First-principles data

Calculations on tetragonal RuIr$_{5}$ [P4/mmm] with r2SCAN meta-GGA yield a mean atomic volume of 14.1 Å3/atom.